Relaxed structures from a DFT study of these cases:
- an O vacancy with added S near the interface of amorphous La2O3 on amorphous SiO2
- an O vacancy near the interface of amorphous La2O3 on amorphous SiO2

They can include metastable forms and reference structures, such as a clean host or a free molecule. Learned potentials proposed many of the starting structures, and made any amorphous part.

A periodic cell (La36O123SSi35, charge +2), relaxed in HSE06:
195
Lattice="11 0 0 0 11 0 0 0 26.0342" pbc="T T T"
O 4.388 5.83 0.039
O 0.839 8.149 0.137
O 5.682 8.086 0.098
Si 1.36 3.797 0.151
La 1.265 0.59 0.37
O 7.331 10.776 0.448
O 9.859 0.428 0.768
La 8.804 2.878 0.799
O 2.834 3.402 0.778
La 10.142 6.528 0.779
O 2.942 10.062 0.883
O 0.237 3.136 1.143
La 2.592 7.066 1.127
O 5.78 3.387 1.804
O 9.027 4.84 2.13
O 9.252 8.139 2.171
La 7.13 8.815 2.157
O 5.293 10.502 2.168
O 0.79 6.099 2.496
O 1.179 0.27 2.707
O 8.537 2.08 2.971
La 3.555 3.715 3.046
La 3.196 10.304 3.201
La 9.982 0.022 3.28
La 6.312 1.257 3.317
O 3.011 7.884 3.28
La 7.115 5.101 3.406
La 10.71 4.066 3.65
O 3.791 1.69 3.858
O 7.705 10.377 3.859
O 6.68 7.35 3.996
La 0.624 7.604 4.282
O 4.992 4.923 4.381
O 1.913 3.874 4.692
O 10.677 1.833 4.894
O 10.262 9.325 4.972
La 4.457 7.19 5.167
O 10.681 5.702 5.308
O 7.856 4.169 5.351
La 1.896 1.655 5.492
O 6.313 1.558 5.638
O 2.59 10.437 5.564
La 8.078 8.821 5.67
La 8.61 1.758 6.013
O 2.133 7.429 6.107
La 5.657 3.806 6.481
O 5.625 8.613 6.604
La 1.898 5.181 6.821
O 4.3 5.694 7.053
La 9.188 5.425 7.193
O 8.131 10.707 7.195
La 2.012 9.434 7.397
O 2.13 2.746 7.611
La 5.743 10.778 7.595
O 8.38 7.599 7.704
O 9.317 2.999 7.827
O 6.946 4.927 8.012
O 0.251 5.638 8.285
O 5.673 2.188 8.403
La 6.049 7.043 8.559
O 3.522 10.834 8.586
O 0.333 10.607 8.758
La 0.008 2.031 9.235
La 3.55 2.091 9.335
La 9.039 9.679 9.274
O 6.553 9.326 9.367
La 7.577 3.198 9.497
S 3.115 7.491 9.798
O 8.99 1.375 10.246
O 8.825 5.104 10.413
La 0.044 5.902 10.523
O 0.731 3.671 10.654
O 1.991 1.206 10.827
O 10.729 8.474 10.78
La 1.686 9.94 10.754
O 6.015 6.681 11.028
O 3.587 8.403 11.148
O 3.921 3.739 11.316
O 6.479 2.822 11.608
La 6.175 9.003 11.628
O 8.363 9.896 11.585
Si 5.138 3.357 12.332
La 8.253 1.136 12.409
La 7.745 5.459 12.37
La 4.015 6.286 12.43
O 5.633 0.123 12.464
La 1.726 2.863 12.469
O 1.63 5.373 12.909
O 10.177 6.317 12.919
La 9.893 8.785 12.964
O 10.919 1.569 13.053
O 5.531 4.695 13.146
O 1.229 9.667 13.05
O 4.403 2.274 13.345
O 8.696 3.41 13.325
O 7.769 7.71 13.39
Si 4.793 0.719 13.683
O 5.286 7.734 13.824
Si 0.362 5.741 13.857
O 3.351 0.02 13.962
O 9.45 10.809 14.163
Si 1.992 10.21 14.358
Si 10.584 0.905 14.491
O 10.802 4.433 14.646
Si 6.689 7.849 14.606
Si 9.401 3.566 14.756
O 0.804 6.906 14.931
O 5.8 0.722 14.96
O 0.959 0.234 15.13
O 2.465 8.908 15.22
O 6.892 9.315 15.279
O 9.886 2.131 15.37
O 3.35 6.278 15.362
O 8.277 4.368 15.655
O 7.078 6.735 15.738
Si 2.154 7.396 15.689
Si 6.426 10.668 16.015
O 5.561 4.729 16.172
Si 7.113 5.247 16.382
Si 4.116 5.361 16.53
O 7.678 0.356 16.771
O 3.043 4.21 16.934
O 5.238 10.334 17.046
O 2.017 7.434 17.297
O 0.89 2.8 17.755
O 4.356 6.383 17.764
O 7.508 5.219 17.969
Si 8.171 1.178 18.063
O 7.485 2.642 18.129
Si 2.33 3.411 18.149
O 9.779 1.325 18.155
Si 3.24 7.396 18.367
O 3.348 2.242 18.598
O 3.854 8.837 18.645
Si 5.074 9.863 18.568
Si 10.654 2.538 18.779
O 9.678 3.841 18.894
Si 8.057 3.976 18.86
O 6.473 9.175 19.057
O 7.714 0.433 19.413
O 1.948 4.378 19.395
O 4.717 0.143 19.488
O 2.724 6.824 19.755
Si 3.631 1.264 19.852
Si 7.557 9.949 19.98
O 9.024 9.278 20.129
O 2.269 0.533 20.319
O 0.216 2.17 20.264
O 7.524 4.048 20.393
Si 2.405 5.444 20.497
O 0.324 8.249 21.041
Si 0.962 1.026 21.144
O 4.21 2.182 21.059
O 3.723 4.833 21.196
Si 10.196 9.385 21.257
O 10.912 10.822 21.316
O 6.838 10.081 21.411
O 1.318 5.875 21.627
Si 4.272 3.526 21.935
Si 7.343 3.795 21.966
Si 1.262 7.439 22.079
O 2.817 7.978 22.111
O 5.777 3.827 22.402
O 7.891 2.353 22.492
O 1.537 1.593 22.557
O 9.446 9.125 22.655
O 8.048 4.976 22.807
Si 6.255 10.025 22.863
O 4.705 9.581 23.038
O 3.438 3.309 23.324
Si 3.817 8.242 23.324
O 6.303 0.483 23.579
O 0.723 7.699 23.581
O 4.834 7.062 23.741
O 7.096 8.969 23.746
Si 2.381 2.138 23.826
Si 7.489 1.591 23.869
Si 8.665 8.602 23.927
O 8.816 7.032 24.228
Si 8.163 5.541 24.308
O 8.772 0.797 24.471
O 0.903 10.265 24.56
O 2.942 8.526 24.671
Si 1.256 8.747 24.735
O 3.288 1.208 24.792
O 1.27 2.832 24.818
O 6.961 2.576 25.019
O 6.668 5.728 24.996
Si 5.419 6.771 25.249
O 9.061 4.74 25.332
O 9.177 9.296 25.29
La 4.956 3.585 25.68
Si 8.774 10.796 25.789
O 1.242 5.356 25.933
La 4.825 10.401 25.869

A periodic cell (La36O123SSi35, charge +1, net moment 1 μB), relaxed in HSE06:
195
Lattice="11 0 0 0 11 0 0 0 26.0342" pbc="T T T"
Si 1.473 3.867 0.034
O 4.708 5.8 0.14
O 5.824 8.149 0.205
O 1.045 8.141 0.302
La 1.439 0.816 0.423
O 7.52 10.892 0.536
La 8.844 2.968 0.738
O 10.078 0.421 0.828
O 2.849 3.303 0.779
La 10.452 6.399 0.855
O 0.256 3.328 0.964
O 3.103 10.384 1.011
La 2.915 7.119 1.361
O 6.201 3.233 1.546
O 8.876 4.889 2.163
La 7.436 8.949 2.229
O 5.482 10.657 2.299
O 1.093 6.057 2.511
O 9.614 8.127 2.454
La 6.551 5.246 2.845
O 1.463 0.851 2.929
O 8.83 2.041 2.898
La 2.564 4.02 3.132
O 4.158 5.649 3.118
La 6.635 1.435 3.321
O 2.863 8.339 3.32
La 10.262 0.038 3.37
La 3.339 10.557 3.355
O 6.544 7.474 3.801
O 8.032 10.366 3.989
La 9.701 3.93 4.145
La 0.24 7.407 4.248
O 3.7 2.631 4.567
O 7.153 3.889 4.559
O 1.073 4.135 4.976
La 4.206 7.245 4.976
O 10.464 1.66 5.089
O 10.856 9.493 5.244
O 9.487 6.158 5.299
O 6.368 1.252 5.615
La 1.741 1.816 5.619
La 7.891 8.38 5.707
O 2.884 10.677 5.741
O 1.911 7.343 5.997
La 5.452 3.436 6.212
La 8.565 1.095 6.303
O 4.174 5.433 6.438
O 5.621 8.363 6.518
La 1.923 5.211 7.049
La 1.475 9.452 7
O 7.918 10.221 7.237
La 9.012 5.366 7.506
La 5.377 10.505 7.553
O 1.994 2.753 7.734
O 9.102 2.848 7.745
O 6.69 4.761 7.876
O 8.161 7.466 7.894
O 5.498 1.956 8.264
O 0.095 5.661 8.302
La 5.838 6.897 8.581
O 0.028 10.6 8.592
O 3.307 10.685 8.738
La 10.836 1.945 9.325
O 6.259 9.18 9.35
La 8.894 9.458 9.294
La 3.421 1.939 9.368
La 7.319 3.051 9.38
S 2.822 7.043 9.527
O 8.78 1.335 10.205
O 8.737 5.008 10.23
La 0.063 5.859 10.55
La 1.783 9.75 10.588
O 0.654 3.609 10.681
O 10.659 8.365 10.707
O 1.826 1.09 10.815
O 5.959 6.592 10.963
O 3.823 3.594 11.302
O 3.588 8.429 11.427
O 8.265 9.822 11.547
O 6.393 2.785 11.562
La 6.005 8.946 11.622
La 7.672 5.392 12.231
Si 5.064 3.317 12.319
La 8.131 1.08 12.376
La 3.904 6.305 12.39
O 5.654 0.124 12.497
La 1.658 2.77 12.465
O 1.597 5.299 12.94
O 10.169 6.28 12.893
La 9.852 8.75 12.887
O 1.178 9.668 12.936
O 10.759 1.57 12.97
O 5.464 4.678 13.076
O 8.588 3.39 13.304
O 7.762 7.599 13.34
O 4.397 2.249 13.396
Si 4.775 0.689 13.706
O 5.29 7.672 13.844
Si 0.323 5.694 13.865
O 3.325 10.987 13.917
O 9.392 10.752 14.12
Si 1.935 10.198 14.244
Si 10.5 0.878 14.409
O 10.726 4.391 14.633
Si 6.715 7.79 14.57
Si 9.323 3.527 14.719
O 0.919 0.259 15.002
O 5.746 0.651 15.012
O 0.766 6.841 14.966
O 2.361 8.91 15.153
O 6.961 9.283 15.197
O 9.812 2.085 15.322
O 3.328 6.322 15.37
O 8.23 4.304 15.67
Si 2.11 7.412 15.682
O 7.123 6.729 15.756
Si 6.473 10.591 15.995
O 5.544 4.77 16.182
Si 7.112 5.238 16.384
Si 4.115 5.435 16.534
O 7.706 0.325 16.751
O 3.037 4.306 16.974
O 5.35 10.149 17.059
O 2.028 7.522 17.299
O 0.965 2.82 17.758
O 4.368 6.467 17.761
Si 8.241 1.135 18.036
O 7.517 5.18 17.972
O 9.85 1.318 18.101
O 7.536 2.589 18.167
Si 2.383 3.461 18.18
Si 3.241 7.458 18.381
O 3.452 2.311 18.561
Si 5.158 9.826 18.61
Si 10.713 2.53 18.746
O 3.879 8.875 18.745
Si 8.11 3.948 18.849
O 9.734 3.828 18.85
O 6.526 9.125 19.176
O 4.85 0.197 19.415
O 7.855 0.348 19.382
O 1.999 4.373 19.474
Si 3.77 1.32 19.794
O 2.701 6.856 19.753
Si 7.654 9.911 20.038
O 0.28 2.159 20.231
O 9.107 9.21 20.235
O 2.407 0.59 20.257
O 7.641 4.056 20.399
Si 2.493 5.477 20.534
O 4.373 2.238 20.991
Si 1.087 1.037 21.083
O 3.883 4.899 21.125
O 0.415 8.212 21.189
O 0.076 10.8 21.224
Si 10.319 9.392 21.318
O 6.954 10.155 21.465
O 1.49 5.891 21.752
Si 4.419 3.584 21.87
Si 7.482 3.813 21.976
Si 1.405 7.455 22.225
O 2.956 8.007 22.227
O 5.91 3.871 22.385
O 1.658 1.582 22.505
O 8.025 2.352 22.471
O 8.201 4.987 22.815
O 9.616 9.332 22.763
Si 6.402 10.036 22.928
O 4.852 9.614 23.111
O 3.54 3.359 23.221
Si 3.953 8.294 23.445
O 6.485 0.48 23.665
Si 2.51 2.182 23.746
O 0.899 7.758 23.729
O 7.25 8.945 23.76
Si 7.641 1.631 23.878
O 4.958 7.103 23.857
Si 8.836 8.66 23.968
O 9.09 7.089 24.117
Si 8.39 5.628 24.283
O 8.935 0.892 24.551
O 3.43 1.299 24.742
O 1.396 2.918 24.698
O 3.117 8.633 24.804
O 1.033 10.305 24.753
O 7.077 2.683 24.934
Si 1.422 8.791 24.918
O 6.952 5.909 25.023
O 9.3 4.823 25.298
Si 5.633 6.823 25.329
O 9.255 9.324 25.381
La 4.997 3.527 25.695
O 1.524 5.436 25.879
Si 8.96 10.864 25.854
La 4.992 10.481 26.003

A periodic cell (La36O123SSi35, charge +1, net moment 1 μB), relaxed in HSE06:
195
Lattice="11 0 0 0 11 0 0 0 26.0342" pbc="T T T"
Si 1.392 3.838 0.219
O 5.721 8.057 0.169
O 1.034 8.097 0.296
La 1.359 0.75 0.435
O 7.43 10.859 0.525
O 9.988 0.397 0.831
La 8.694 2.922 0.75
La 10.352 6.397 0.768
O 2.796 3.397 0.972
O 3.077 10.376 0.989
O 0.158 3.243 1.101
La 2.871 6.931 1.314
O 6.183 3.255 1.681
O 8.873 4.892 2.063
La 7.344 8.873 2.22
O 5.445 10.526 2.315
O 9.585 8.148 2.414
O 0.992 5.805 2.548
O 1.341 0.624 2.875
O 8.796 2.001 2.933
O 4.431 5.814 2.913
La 6.841 5.179 3.165
O 2.767 8.213 3.287
La 3.277 10.482 3.318
La 10.156 10.982 3.339
La 6.513 1.349 3.387
La 3.103 4.018 3.37
La 10.347 3.828 3.696
O 6.696 7.458 3.947
O 7.943 10.356 3.944
La 0.31 7.395 4.098
O 3.886 2.129 4.33
O 7.169 3.715 4.848
O 1.399 3.872 4.943
La 4.273 7.258 4.909
O 9.844 5.717 4.991
O 10.576 1.576 5.091
O 10.556 9.255 5.386
O 6.267 1.101 5.697
La 1.839 1.644 5.657
O 4.023 5.079 5.68
La 8.008 8.611 5.736
O 2.707 10.447 5.733
O 1.924 7.235 5.93
La 8.548 1.33 6.207
La 5.448 3.297 6.322
O 5.647 8.352 6.603
La 1.938 5.127 6.951
La 1.314 9.248 6.984
La 9.006 5.267 7.119
O 8.025 10.419 7.261
La 5.484 10.521 7.611
O 2.261 2.756 7.689
O 9.158 2.889 7.77
O 6.67 4.777 7.821
O 8.323 7.427 7.75
O 0.023 5.484 8.133
O 5.653 1.974 8.36
La 6.12 6.98 8.65
O 0.192 10.637 8.645
O 3.53 10.786 8.911
La 10.938 1.994 9.304
La 8.982 9.657 9.347
La 7.439 3.159 9.434
S 2.862 7.08 9.354
O 6.491 9.204 9.397
La 3.583 1.99 9.463
O 8.894 1.352 10.217
O 8.668 5.102 10.292
La 10.933 5.92 10.381
La 1.876 9.837 10.55
O 0.6 3.702 10.676
O 10.676 8.413 10.665
O 1.848 1.198 10.799
O 6.019 6.654 11.02
O 3.647 8.437 11.346
O 3.846 3.721 11.356
O 6.397 2.837 11.569
O 8.326 9.892 11.593
La 6.062 8.998 11.668
La 7.689 5.463 12.33
La 3.927 6.335 12.348
La 8.189 1.132 12.399
Si 5.091 3.383 12.354
O 5.694 0.176 12.511
La 1.644 2.877 12.453
O 10.195 6.321 12.84
O 1.641 5.353 12.939
La 9.922 8.793 12.883
O 1.238 9.719 12.911
O 10.799 1.617 13.001
O 5.5 4.73 13.129
O 8.605 3.413 13.328
O 4.408 2.294 13.395
O 7.802 7.697 13.393
Si 4.807 0.742 13.714
Si 0.344 5.744 13.823
O 5.314 7.708 13.836
O 3.373 0.012 13.927
O 9.433 10.792 14.139
Si 1.979 10.228 14.239
Si 10.543 0.916 14.435
O 10.748 4.44 14.6
Si 6.719 7.844 14.6
Si 9.356 3.564 14.735
O 0.769 6.895 14.93
O 0.959 0.275 15.011
O 5.775 0.723 15.022
O 2.399 8.924 15.131
O 9.86 2.131 15.348
O 6.91 9.324 15.264
O 3.326 6.319 15.373
O 8.26 4.356 15.677
Si 2.121 7.43 15.663
O 7.119 6.758 15.763
Si 6.459 10.66 16.03
O 5.555 4.784 16.194
Si 7.119 5.267 16.393
Si 4.113 5.431 16.538
O 7.723 0.357 16.766
O 3.05 4.285 16.985
O 5.316 10.297 17.102
O 2.021 7.539 17.279
O 0.942 2.832 17.794
O 4.353 6.468 17.763
O 7.52 5.22 17.982
Si 8.228 1.177 18.055
O 7.53 2.635 18.142
O 9.835 1.342 18.16
Si 2.371 3.461 18.195
Si 3.228 7.47 18.367
O 3.41 2.295 18.609
Si 5.122 9.879 18.631
O 3.868 8.891 18.712
Si 10.697 2.559 18.798
O 9.716 3.858 18.892
Si 8.093 3.98 18.859
O 6.501 9.172 19.163
O 7.79 0.414 19.401
O 4.784 0.195 19.511
O 1.987 4.395 19.47
O 2.684 6.877 19.74
Si 3.707 1.329 19.869
Si 7.622 9.961 20.032
O 9.087 9.284 20.212
O 2.344 0.608 20.35
O 0.251 2.2 20.292
O 7.58 4.056 20.397
Si 2.456 5.505 20.53
O 4.29 2.265 21.059
Si 1.031 1.08 21.174
O 3.821 4.928 21.173
O 0.368 8.262 21.174
Si 10.266 9.429 21.333
O 0.006 10.853 21.328
O 6.934 10.164 21.468
O 1.418 5.92 21.715
Si 4.347 3.616 21.931
Si 7.415 3.828 21.975
Si 1.343 7.477 22.2
O 2.886 8.042 22.182
O 5.853 3.893 22.401
O 7.958 2.375 22.496
O 1.594 1.636 22.6
O 8.148 5.011 22.789
O 9.532 9.273 22.754
Si 6.34 10.055 22.913
O 4.78 9.658 23.059
O 3.475 3.405 23.292
Si 3.909 8.315 23.378
O 6.407 0.495 23.652
O 4.966 7.154 23.721
O 0.85 7.735 23.717
Si 2.468 2.221 23.839
O 7.17 8.97 23.775
Si 7.557 1.641 23.888
Si 8.749 8.645 23.977
O 8.984 7.074 24.188
Si 8.295 5.593 24.284
O 8.847 0.894 24.563
O 3.414 1.335 24.81
O 3.089 8.606 24.761
O 0.996 10.265 24.751
O 1.373 2.89 24.865
Si 1.397 8.753 24.911
O 6.973 2.666 24.965
O 6.84 5.837 24.999
Si 5.524 6.782 25.223
O 9.209 4.767 25.277
O 9.195 9.317 25.375
La 4.932 3.514 25.822
O 1.355 5.389 25.926
O 4.468 5.764 25.89
Si 8.874 10.848 25.853
La 4.943 10.415 25.974

A periodic cell (La36O123SSi35), relaxed in HSE06:
195
Lattice="11 0 0 0 11 0 0 0 26.0342" pbc="T T T"
Si 1.43 3.865 0.112
O 5.702 8.126 0.194
O 1.016 8.17 0.257
La 1.353 0.808 0.44
O 7.451 10.818 0.486
O 9.997 0.405 0.832
La 8.786 2.978 0.781
O 0.181 3.254 0.943
O 2.792 3.344 0.902
La 10.434 6.439 0.887
O 3.062 10.4 0.989
La 2.911 7.157 1.337
O 6.194 3.292 1.583
O 8.896 4.895 2.228
La 7.28 8.982 2.268
O 5.448 10.693 2.27
O 1.081 6.162 2.536
O 9.517 8.224 2.473
O 1.289 0.665 2.867
O 8.726 2.01 2.906
La 6.59 5.287 2.896
O 4.226 5.79 2.913
La 2.738 4.129 3.313
O 2.968 8.38 3.307
La 3.296 10.632 3.328
La 10.12 10.941 3.322
La 6.524 1.468 3.425
O 6.495 7.492 3.893
O 7.877 10.361 4.034
La 9.664 3.839 4.203
O 3.731 2.286 4.317
La 0.083 7.384 4.286
O 7.02 3.864 4.569
O 0.988 4.071 4.894
La 4.125 7.25 4.937
O 10.417 1.628 5.024
O 10.513 9.408 5.313
O 9.409 6.102 5.373
La 1.657 1.754 5.526
O 6.329 1.241 5.737
O 3.794 5.033 5.684
O 2.637 10.598 5.69
La 7.813 8.368 5.755
O 1.745 7.359 6.004
La 5.392 3.352 6.224
La 8.658 0.899 6.357
O 5.489 8.297 6.602
La 1.796 5.178 6.973
La 1.277 9.5 7.041
O 7.686 10.15 7.274
O 1.866 2.717 7.611
O 8.792 2.887 7.598
La 8.826 5.36 7.569
La 5.284 10.501 7.589
O 6.45 4.822 7.888
O 10.55 0.045 8.046
O 8.156 7.508 8.01
O 5.283 1.913 8.34
O 10.94 4.962 8.331
O 3.062 10.583 8.649
La 5.789 7.019 8.749
La 10.641 2.317 9.02
La 8.884 9.578 9.267
La 3.197 1.952 9.38
La 7.103 3.017 9.374
S 2.777 6.67 9.355
O 6.159 9.265 9.457
O 8.724 1.455 10.131
O 8.732 4.879 10.214
La 0.212 5.684 10.497
O 10.814 8.455 10.54
O 0.897 3.442 10.616
La 2.167 9.566 10.705
O 6.052 6.644 11.036
O 2.277 0.891 11.115
O 3.943 3.523 11.274
O 8.392 9.885 11.519
O 6.518 2.823 11.648
O 3.821 8.531 11.771
La 6.113 8.995 11.789
La 7.745 5.383 12.227
La 8.272 1.155 12.341
Si 5.143 3.324 12.343
La 3.983 6.365 12.404
La 1.824 2.634 12.515
O 5.812 0.192 12.581
O 10.3 6.259 12.781
La 10.005 8.772 12.77
O 1.678 5.224 12.913
O 10.821 1.589 12.968
O 1.279 9.626 12.995
O 5.519 4.702 13.078
O 8.682 3.43 13.343
O 7.946 7.624 13.39
O 4.482 2.284 13.456
Si 4.878 0.726 13.759
Si 0.413 5.685 13.813
O 5.474 7.597 13.933
O 3.441 -0.001 13.977
O 9.513 10.729 14.114
Si 2.048 10.205 14.272
Si 10.59 0.878 14.405
Si 6.897 7.784 14.624
O 10.78 4.458 14.673
Si 9.414 3.544 14.757
O 0.867 6.874 14.873
O 1.036 0.306 14.986
O 5.819 0.686 15.087
O 2.46 8.937 15.218
O 7.067 9.303 15.222
O 9.917 2.093 15.328
O 3.396 6.326 15.364
O 8.314 4.273 15.739
Si 2.177 7.419 15.663
O 7.323 6.747 15.824
Si 6.562 10.601 16.019
O 5.643 4.825 16.189
Si 7.219 5.253 16.423
Si 4.195 5.455 16.528
O 7.799 0.336 16.767
O 3.134 4.306 16.976
O 5.44 10.146 17.08
O 2.054 7.482 17.284
O 1.014 2.84 17.754
O 4.42 6.491 17.759
O 7.583 5.197 18.02
Si 8.302 1.153 18.054
O 9.91 1.33 18.142
O 7.601 2.607 18.183
Si 2.439 3.474 18.169
Si 3.271 7.464 18.363
O 3.477 2.303 18.57
Si 5.184 9.832 18.619
O 3.888 8.896 18.712
Si 10.776 2.55 18.763
O 9.796 3.845 18.877
Si 8.173 3.958 18.881
O 6.532 9.126 19.222
O 4.869 0.199 19.426
O 7.87 0.367 19.385
O 2.042 4.394 19.453
O 2.742 6.87 19.741
Si 3.793 1.323 19.812
Si 7.668 9.936 20.049
O 0.346 2.184 20.248
O 9.122 9.236 20.216
O 2.438 0.588 20.293
O 7.697 4.055 20.426
Si 2.517 5.495 20.523
O 4.391 2.253 20.998
Si 1.118 1.048 21.114
O 3.891 4.912 21.135
O 0.406 8.229 21.152
O 0.09 10.822 21.234
Si 10.323 9.414 21.308
O 6.993 10.21 21.478
O 1.491 5.912 21.719
Si 4.428 3.598 21.883
Si 7.495 3.819 21.998
Si 1.395 7.476 22.19
O 2.934 8.052 22.172
O 5.92 3.896 22.373
O 1.674 1.593 22.54
O 8.014 2.356 22.497
O 9.601 9.341 22.74
O 8.21 4.982 22.847
Si 6.389 10.073 22.92
O 4.832 9.661 23.04
O 3.549 3.371 23.228
Si 3.935 8.343 23.385
O 6.438 0.51 23.667
O 0.887 7.776 23.69
Si 2.522 2.207 23.782
O 4.959 7.164 23.767
O 7.23 8.979 23.756
Si 7.601 1.649 23.904
Si 8.817 8.671 23.946
O 9.065 7.1 24.076
Si 8.357 5.654 24.307
O 8.888 0.888 24.557
O 1.428 2.946 24.741
O 3.097 8.676 24.743
O 1.008 10.333 24.709
O 3.447 1.332 24.778
Si 1.399 8.82 24.878
O 7.031 2.696 24.959
O 6.91 5.958 25.01
Si 5.556 6.831 25.263
O 9.242 4.874 25.36
O 9.259 9.32 25.352
La 4.931 3.518 25.783
Si 8.903 10.839 25.843
O 1.428 5.432 25.932
O 4.569 5.789 25.989
La 4.938 10.497 25.976

A periodic cell (La36O123SSi35, charge -1, net moment 1 μB), relaxed in HSE06:
195
Lattice="11 0 0 0 11 0 0 0 26.0342" pbc="T T T"
La 4.925 10.451 0.082
Si 1.271 3.903 0.198
O 5.644 8.107 0.204
O 0.927 8.197 0.292
La 1.317 0.844 0.476
O 7.393 10.827 0.542
O 9.948 0.431 0.828
La 8.618 2.995 0.789
O 2.673 3.449 0.941
La 10.227 6.529 0.895
O 0.046 3.269 1.05
O 3.03 10.46 1.047
La 2.731 6.948 1.339
O 5.969 3.299 1.615
O 8.747 4.994 2.069
O 5.389 10.614 2.433
La 7.287 9.075 2.467
O 0.732 6.009 2.601
O 9.535 8.375 2.554
O 1.27 0.821 2.848
O 4.204 5.885 2.816
O 8.608 2.084 2.88
La 6.546 5.356 2.912
La 10.111 0.066 3.322
O 2.589 8.248 3.276
La 3.094 3.913 3.434
La 3.155 10.536 3.416
La 6.369 1.601 3.585
La 10.184 3.959 3.806
O 6.451 7.556 3.968
La 0.286 7.601 4.236
O 3.763 1.937 4.333
O 7.971 10.335 4.329
O 6.545 3.89 4.493
O 1.31 3.748 4.856
La 4.065 7.335 4.91
O 10.326 1.757 5.023
O 0.459 9.908 5.028
O 9.766 5.767 5.16
O 3.832 5.059 5.456
La 1.522 1.554 5.577
O 3.459 9.993 5.819
O 6.379 1.387 5.877
O 1.846 7.283 6.004
La 7.58 8.416 5.983
La 8.584 0.962 6.413
La 5.37 3.553 6.474
O 5.511 7.97 6.837
La 1.967 5.09 7.009
La 1.63 9.413 7.107
La 9.024 5.402 7.348
O 7.573 10.177 7.52
O 1.789 2.604 7.578
O 8.99 7.72 7.642
La 5.129 10.564 7.577
O 8.854 2.92 7.658
O 6.714 4.977 7.879
O 10.628 0.023 7.977
O 3.878 4.62 8.283
O 10.998 4.864 8.331
O 5.392 1.941 8.484
O 3.013 10.788 8.577
La 5.155 6.632 8.812
La 10.782 2.361 8.964
La 9.24 9.546 9.148
La 3.344 2.514 9.371
La 7.27 3.103 9.394
S 2.336 7.364 9.35
O 5.252 9.155 9.678
O 8.901 1.542 10.169
O 8.816 4.849 10.35
La 0.126 5.756 10.461
O 1.065 3.468 10.619
O 10.307 8.003 10.626
La 3.124 9.932 10.728
O 5.978 6.477 11.103
O 2.706 1.142 11.163
O 8.395 9.905 11.437
O 4.046 3.823 11.566
O 6.548 2.718 11.673
La 6.313 8.782 11.668
La 8.423 1.142 12.272
La 7.883 5.345 12.308
O 5.135 10.739 12.303
La 1.877 2.657 12.542
Si 5.277 3.29 12.485
La 4.105 6.146 12.69
La 10.083 8.708 12.714
O 10.339 6.167 12.894
O 1.488 9.572 12.873
O 10.918 1.455 13.008
O 1.762 5.17 13.098
O 5.76 4.582 13.331
O 4.597 2.138 13.45
O 8.78 3.372 13.374
O 8.012 7.651 13.41
Si 4.77 0.524 13.636
Si 0.442 5.596 13.921
O 5.539 7.627 13.948
O 9.427 10.678 14.061
O 3.338 0.065 14.236
Si 2.028 10.096 14.283
Si 10.567 0.744 14.422
O 6.03 0.363 14.682
Si 6.971 7.732 14.656
Si 9.457 3.437 14.816
O 10.809 4.367 14.789
O 0.852 6.783 14.998
O 0.893 0.006 15.058
O 2.494 8.813 15.191
O 9.951 1.974 15.354
O 3.445 6.266 15.41
O 7.167 9.114 15.5
O 7.369 6.553 15.716
Si 2.188 7.332 15.71
O 8.313 4.089 15.807
Si 6.614 10.549 15.951
O 5.63 4.719 16.26
Si 7.224 5.119 16.42
Si 4.205 5.386 16.598
O 7.769 0.398 16.716
O 3.103 4.272 17.017
O 5.386 10.364 16.992
O 2.07 7.402 17.325
O 0.926 2.886 17.788
O 4.441 6.435 17.814
Si 8.242 1.167 18.046
O 7.57 5.186 18.02
O 9.848 1.346 18.17
O 7.53 2.611 18.202
Si 2.349 3.508 18.221
Si 3.304 7.45 18.378
Si 5.14 9.916 18.51
O 3.888 8.922 18.557
O 3.348 2.329 18.678
Si 10.708 2.559 18.809
Si 8.096 3.953 18.924
O 9.716 3.837 18.973
O 6.485 9.18 19.088
O 4.774 0.216 19.403
O 7.799 0.378 19.373
O 1.945 4.51 19.435
O 2.814 6.936 19.8
Si 3.703 1.311 19.876
Si 7.581 9.937 20.017
O 9.036 9.245 20.21
O 0.316 2.191 20.272
O 2.369 0.554 20.381
O 7.547 4.06 20.439
Si 2.483 5.551 20.539
O 4.319 2.215 21.07
O 3.832 4.88 21.112
Si 1.037 1.046 21.171
O 0.316 8.248 21.171
Si 10.224 9.426 21.321
O 10.982 10.84 21.251
O 6.848 10.143 21.428
O 1.453 5.966 21.724
Si 4.326 3.585 21.922
Si 7.385 3.843 22.023
Si 1.318 7.522 22.222
O 2.841 8.125 22.197
O 5.814 3.876 22.43
O 7.961 2.405 22.524
O 1.545 1.615 22.599
O 9.49 9.353 22.742
O 8.085 5.048 22.814
Si 6.284 10.104 22.902
O 4.724 9.723 23.047
O 3.384 3.425 23.227
Si 3.852 8.398 23.41
O 6.359 0.557 23.596
O 4.906 7.231 23.739
O 0.801 7.803 23.718
Si 2.384 2.262 23.838
O 7.132 9.043 23.77
Si 7.515 1.671 23.911
Si 8.709 8.702 23.963
O 8.935 7.131 24.093
Si 8.247 5.667 24.301
O 8.783 0.894 24.574
O 0.953 10.356 24.73
O 3.344 1.417 24.82
O 1.287 2.984 24.809
O 3.021 8.68 24.779
Si 1.326 8.841 24.921
O 6.913 2.694 24.968
O 6.796 5.939 25.006
Si 5.454 6.843 25.248
O 9.158 4.864 25.303
O 9.181 9.339 25.363
La 4.801 3.527 25.785
O 4.405 5.802 25.876
Si 8.834 10.857 25.874
O 1.221 5.464 25.969
